Calculated properties

When ScGa7N8 (Cm) is calculated with DFT-r2SCAN, the largest shear thickness coupling k2 is 3.2 %, the largest clamped film e31f is 0.74 C/m² and the largest harvesting figure is 5.3 GPa.